Simulation summary

We ran r²SCAN on substitutional tungsten on the hafnium site (WHf) in monoclinic hafnium oxide (P2_1/c, monoclinic) (remark: some electrons of W_Hf(-3) may be the host's own) and found that its (3−/−) defect level above the top of the valence band is 4.78 eV.